Calculated properties

LiAuBr2 (#166)
functional: LDA
mean electron mass: 0.39 m_e